{"compound": "SnGe2SiO8", "space_group": "Imm2, no. 44", "method": "HSE03", "computed largest Eg near the Fermi energy [eV]": 3.433, "computed gap between the highest occupied and lowest unoccupied levels [eV]": 3.433}
{"compound": "L10 NiCu", "space_group": "P4/mmm", "system": "(110) surface, 7.0 Å film", "method": "MEAM (force field)", "γ_surf [J/m²]": 1.57}
{"compound": "(0 1 0)-oriented zirconium germanate surface", "space_group": "Cmmm, no. 65", "system": "film thickness 13.4 Å", "method": "r2SCAN", "γ_surf [J/m²]": 1.19}
{"compound": "Ti3O2", "space_group": "R-3c, no. 167", "method": "PBEsol", "computed E_gap [eV]": 0.00}
{"compound": "In2GaAlAs4", "space_group": "Cm", "method": "PBE", "V/N [Å³ per atom]": 26.4}
{"compound": "niobium monoxide", "space_group": "Pm-3m, no. 221", "system": "tantalum at the niobium position, site fraction 1/12", "method": "PBEsol", "ΔE_sub [eV]": 0.12}
{"compound": "V2Cl2FBr3", "system": "nanosheet", "method": "PBE", "remark": "doubtful: the cell and its end members may not have kept one structure", "alloy formation energy referenced to the corresponding V2Cl3Br3 and V2F3Br3 sheets [meV per atom]": -11.53}
{"compound": "indium monosulfide", "system": "tellurium at the sulfur position in a sheet, site fraction 1/18", "method": "HSE06+D3(BJ)", "remark": "doubtful", "conduction band minimum below the vacuum level [eV]": 3.99}